Calculated properties

Re₂N₃F₃ (#5); r2SCAN+rVV10 (remark: doubtful); density of electronic states g(E) within roughly 0.2 eV on either side of the Fermi level: 0.104 states/eV per atom
Y₃Ti₃Al₂C₂ (#99); LDA; density of electronic states g(E) within roughly 0.2 eV on either side of the Fermi level: 0.711 states/eV per atom
C15 ZrV2 (Fd-3m), -2.4% biaxial strain in the (001) plane; PBEsol; density of electronic states g(E) within roughly 0.2 eV on either side of the Fermi level: 1.795 states/eV per atom; E_strained − E_unstrained: 5.805 meV atom⁻¹; half-trace of the in-plane stress tensor (compression negative): -2.434 GPa
SnPtTe₄ (#164); LDA; density of electronic states g(E) within roughly 0.2 eV on either side of the Fermi level: 0.482 states/eV per atom
BiNiO₃ (#99); TPSS; density of electronic states g(E) within roughly 0.2 eV on either side of the Fermi level: 0.329 states/eV per atom
TiW₄ (#12); WC; density of electronic states g(E) within roughly 0.2 eV on either side of the Fermi level: 0.630 states/eV per atom
W₅Ir (#65), at 7.5 GPa; RPBE; density of electronic states g(E) within roughly 0.2 eV on either side of the Fermi level: 0.863 states/eV per atom
LiMgPdHg (F-43m); r²SCAN; density of electronic states g(E) within roughly 0.2 eV on either side of the Fermi level: 0.335 states/eV per atom; mean Fermi velocity ⟨vF⟩: 10.05 10⁵ m/s
MgSe2 (P63/mmc); LDA; density of electronic states g(E) within roughly 0.2 eV on either side of the Fermi level: 0.124 states/eV per atom
LaBiFe₂O₆ (#123); r²SCAN; density of electronic states g(E) within roughly 0.2 eV on either side of the Fermi level: 0.354 states/eV per atom; spin polarization ratio near the Fermi energy: -48.21 %; maximum spin magnetic moment on a single atom: 3.374 μ_B
RhCo₄Ni (#156), +2.25% uniaxial strain along [1-100]; PBEsol; density of electronic states g(E) within roughly 0.2 eV on either side of the Fermi level: 1.269 states/eV per atom; spin polarization ratio near the Fermi energy: -47.56 %; maximum spin magnetic moment on a single atom: 1.725 μ_B; E_strained − E_unstrained: 5.129 meV atom⁻¹; uniaxial stress σ (positive in tension): 6.665 GPa
MgZn3Sb2S (P4/mmm); LDA; density of electronic states g(E) within roughly 0.2 eV on either side of the Fermi level: 0.318 states/eV per atom